We ran r²SCAN on CsRb3Hg2Pb2 (space group Pm) and found that its electrons per atom (filled shells, Pb 6s) is 1.8, its band centre from the valence band top (filled shells, Pb 6s) is -8.00 eV, its electrons per atom (filled shells, Pb 6p) is 3.7 and its band centre from the valence band top (filled shells, Pb 6p) is -1.03 eV.
When Zr2P3S (space group #99) is calculated with r²SCAN, the electrons per atom (filled shells, Zr 4d) is 3.0, the electrons per atom (filled shells, P 3p) is 3.5, the band centre from the Fermi level (filled shells, P 3p) is -4.01 eV, the electrons per atom (filled shells, S 3p) is 4.6 and the band centre from the Fermi level (filled shells, S 3p) is -4.68 eV.
We ran r²SCAN on Sr3Pd4Sn2As2 (space group #164) and found that its electrons per atom (filled shells, Pd 4d) is 9.5, its band centre from the Fermi level (filled shells, Pd 4d) is -3.01 eV, its electrons per atom (filled shells, Sn 5s) is 1.5, its band centre from the Fermi level (filled shells, Sn 5s) is -7.39 eV, its electrons per atom (filled shells, Sn 5p) is 2.7 and its band centre from the Fermi level (filled shells, Sn 5p) is -2.82 eV.
When RbKMnBr4 (space group P21/m) is calculated with r2SCAN+U+rVV10, the electrons per atom (filled shells, Rb 4p) is 6.0, the band centre from the valence band top (filled shells, Rb 4p) is -9.49 eV, the electrons per atom (filled shells, K 3p) is 6.0, the band centre from the valence band top (filled shells, K 3p) is -12.23 eV, the electrons per atom (filled shells, Mn 3d) is 5.2 and the band centre from the valence band top (filled shells, Mn 3d) is -2.82 eV.
When K3Y(BO3)2 (space group #58) is calculated with r²SCAN, the electrons per atom (filled shells, K 3p) is 6.0, the band centre from the valence band top (filled shells, K 3p) is -12.42 eV, the electrons per atom (filled shells, Y 4d) is 1.2, the band centre from the valence band top (filled shells, Y 4d) is -3.24 eV, the electrons per atom (filled shells, B 2p) is 1.1 and the band centre from the valence band top (filled shells, B 2p) is -4.17 eV.
We ran r2SCAN+U on Ba4Pu3MoO12 (space group P-1) and found that its electrons per atom (filled shells, Mo 4d) is 3.7, its band centre from the valence band top (filled shells, Mo 4d) is -3.43 eV, its electrons per atom (filled shells, O 2p) is 4.9 and its band centre from the valence band top (filled shells, O 2p) is -3.17 eV.
We ran r2SCAN+rVV10 on Ca3Bi2F (space group #62) and found that its electrons per atom (filled shells, Bi 6s) is 1.8, its band centre from the Fermi level (filled shells, Bi 6s) is -10.31 eV, its electrons per atom (filled shells, Bi 6p) is 4.7, its band centre from the Fermi level (filled shells, Bi 6p) is -1.65 eV, its electrons per atom (filled shells, F 2p) is 5.8 and its band centre from the Fermi level (filled shells, F 2p) is -6.94 eV.
When Au6Al2Ge (space group #12) is calculated with r²SCAN, the electrons per atom (filled shells, Au 5d) is 9.7, the band centre from the Fermi level (filled shells, Au 5d) is -4.92 eV, the electrons per atom (filled shells, Al 3p) is 2.3, the band centre from the Fermi level (filled shells, Al 3p) is -4.17 eV, the electrons per atom (filled shells, Ge 4s) is 1.7 and the band centre from the Fermi level (filled shells, Ge 4s) is -8.31 eV.
We ran r²SCAN on Ca2LaSnO (space group #123) and found that its electrons per atom (filled shells, La 5d) is 2.3, its band centre from the Fermi level (filled shells, La 5d) is -2.68 eV, its electrons per atom (filled shells, La 4f) is 0.2, its band centre from the Fermi level (filled shells, La 4f) is -3.07 eV, its electrons per atom (filled shells, Sn 5s) is 1.5 and its band centre from the Fermi level (filled shells, Sn 5s) is -7.73 eV.
When Ac2N2Te (space group #15) is calculated with r²SCAN, the electrons per atom (filled shells, Te 5s) is 1.6, the band centre from the valence band top (filled shells, Te 5s) is -11.05 eV, the electrons per atom (filled shells, Te 5p) is 4.4 and the band centre from the valence band top (filled shells, Te 5p) is -2.65 eV.
We ran r²SCAN on FeRuIr4 (space group #36) and found that its electrons per atom (filled shells, Fe 3d) is 6.5, its band centre from the Fermi level (filled shells, Fe 3d) is -3.50 eV, its electrons per atom (filled shells, Ru 4d) is 7.2, its band centre from the Fermi level (filled shells, Ru 4d) is -3.19 eV, its electrons per atom (filled shells, Ir 5d) is 7.9 and its band centre from the Fermi level (filled shells, Ir 5d) is -3.83 eV.
When Rb4LaY3Te8 (space group #166) is calculated with r2SCAN+rVV10, the electrons per atom (filled shells, Rb 4p) is 6.0, the band centre from the valence band top (filled shells, Rb 4p) is -11.06 eV, the electrons per atom (filled shells, La 5d) is 1.8, the electrons per atom (filled shells, La 4f) is 0.2, the band centre from the valence band top (filled shells, La 4f) is -0.89 eV and the electrons per atom (filled shells, Y 4d) is 1.8.
We ran r²SCAN on Hf4CuC3 (space group #194) and found that its electrons per atom (filled shells, Hf 5d) is 2.9, its electrons per atom (filled shells, Cu 3d) is 9.6, its band centre from the Fermi level (filled shells, Cu 3d) is -3.31 eV, its electrons per atom (filled shells, C 2p) is 3.3 and its band centre from the Fermi level (filled shells, C 2p) is -3.24 eV.
When Y3Cu3Si (space group #12) is calculated with r²SCAN, the electrons per atom (filled shells, Y 4d) is 2.1, the band centre from the Fermi level (filled shells, Y 4d) is -2.04 eV, the electrons per atom (filled shells, Cu 3d) is 9.7, the band centre from the Fermi level (filled shells, Cu 3d) is -3.40 eV, the electrons per atom (filled shells, Si 3p) is 3.4 and the band centre from the Fermi level (filled shells, Si 3p) is -2.86 eV.
When Ba3Ru4Ga4 (space group I-43m) is calculated with r²SCAN, the electrons per atom (filled shells, Ba 5p) is 5.9, the band centre from the Fermi level (filled shells, Ba 5p) is -13.34 eV, the electrons per atom (filled shells, Ru 4d) is 7.5, the band centre from the Fermi level (filled shells, Ru 4d) is -1.67 eV, the electrons per atom (filled shells, Ga 4s) is 1.4 and the band centre from the Fermi level (filled shells, Ga 4s) is -6.11 eV.
When rock-salt SrTe (space group #225) is calculated with r2SCAN+rVV10, the electrons per atom (filled shells, Te 5s) is 1.8, the band centre from the valence band top (filled shells, Te 5s) is -9.72 eV, the electrons per atom (filled shells, Te 5p) is 5.4 and the band centre from the valence band top (filled shells, Te 5p) is -1.30 eV.
When Mg2CuN (space group #63) is calculated with r²SCAN, the electrons per atom (filled shells, Cu 3d) is 9.9, the band centre from the Fermi level (filled shells, Cu 3d) is -3.01 eV, the electrons per atom (filled shells, N 2p) is 5.0 and the band centre from the Fermi level (filled shells, N 2p) is -3.12 eV.
When Ca3Co2O6 (space group C2/c) is calculated with r2SCAN+U, the electrons per atom (filled shells, Co 3d) is 7.0, the band centre from the valence band top (filled shells, Co 3d) is -3.38 eV, the electrons per atom (filled shells, O 2p) is 5.2 and the band centre from the valence band top (filled shells, O 2p) is -2.54 eV.
When Ca2SnO4 (space group #55) is calculated with r²SCAN, the electrons per atom (filled shells, Sn 5s) is 0.7, the band centre from the valence band top (filled shells, Sn 5s) is -5.39 eV, the electrons per atom (filled shells, Sn 5p) is 0.9, the band centre from the valence band top (filled shells, Sn 5p) is -2.94 eV, the electrons per atom (filled shells, O 2p) is 5.2 and the band centre from the valence band top (filled shells, O 2p) is -1.32 eV.
When SrScPuO6 (space group P-31c) is calculated with r2SCAN+U, the electrons per atom (filled shells, O 2p) is 4.7 and the band centre from the valence band top (filled shells, O 2p) is -1.99 eV.
We ran r²SCAN on SrAuGa2Ge (space group #44) and found that its electrons per atom (filled shells, Ge 4s) is 1.5, its band centre from the Fermi level (filled shells, Ge 4s) is -8.23 eV, its electrons per atom (filled shells, Ge 4p) is 2.9 and its band centre from the Fermi level (filled shells, Ge 4p) is -3.24 eV.
We ran r2SCAN+rVV10 on Ni5AlTe2 (space group #139) and found that its electrons per atom (filled shells, Te 5p) is 4.2 and its band centre from the Fermi level (filled shells, Te 5p) is -3.78 eV.
We ran r²SCAN on Mg3TiAu12 (space group P4/mmm) and found that its electrons per atom (filled shells, Ti 3d) is 2.8, its band centre from the Fermi level (filled shells, Ti 3d) is -2.03 eV, its electrons per atom (filled shells, Au 5d) is 9.8 and its band centre from the Fermi level (filled shells, Au 5d) is -4.85 eV.
We ran r²SCAN on La4Cu6MgS10 (space group #2) and found that its electrons per atom (filled shells, La 5d) is 1.8, its electrons per atom (filled shells, La 4f) is 0.2, its band centre from the valence band top (filled shells, La 4f) is -1.95 eV, its electrons per atom (filled shells, Cu 3d) is 9.7, its band centre from the valence band top (filled shells, Cu 3d) is -2.01 eV and its electrons per atom (filled shells, S 3p) is 4.9.